Simulation summary

[r2SCAN] GaAl2PAs2 in Cm, -0.75% biaxial strain in the (001) plane: hole effective mass (harmonic mean over directions) = 0.262 mₑ
[PBEsol] ZrSi4C5 in P3m1: hole effective mass (harmonic mean over directions) = 0.416 mₑ
[PBE] CO2 in P3221, at 7.5 GPa (remark: doubtful): hole effective mass (harmonic mean over directions) = 1.754 mₑ
[PBE+U] tetragonal lead(II) titanate: hole effective mass (harmonic mean over directions) = 0.571 mₑ
[LDA] Li5TiP3 in No. 15: hole effective mass (harmonic mean over directions) = 0.949 mₑ
[revPBE] CaCdF4 in No. 123, -1.6% (100) biaxial strain: hole effective mass (harmonic mean over directions) = 2.035 mₑ
[LDA] Cs2Ge2Cl3Br3 in No. 8, +0.75% [001]/[010] shear strain (remark: doubtful: the gap is so narrow that the bands may be inverted): hole effective mass (harmonic mean over directions) = 0.029 mₑ
[r2SCAN+D3(BJ)] Ga4As3P in Cm, -1% biaxial strain in the (001) plane: hole effective mass (harmonic mean over directions) = 0.204 mₑ, E(ε) − E(0) = 2.080 meV atom⁻¹, mean biaxial stress (tension positive) = -1.560 GPa
[optB88-vdW] ordered Ge0.1Si0.9 in No. 119, [100] axis strained uniaxially by +1.6%: hole effective mass (harmonic mean over directions) = 0.215 mₑ
[PBEsol] ZnHfF6 in No. 225 (remark: doubtful): hole effective mass (harmonic mean over directions) = 1.176 mₑ
[PBEsol] orthorhombic chromium(III) vanadate (remark: not the ground state; doubtful): hole effective mass (harmonic mean over directions) = 1.726 mₑ
[PBEsol] NaLiCr2F8 in No. 71, +1.6% (100) biaxial strain (remark: doubtful): hole effective mass (harmonic mean over directions) = 6.228 mₑ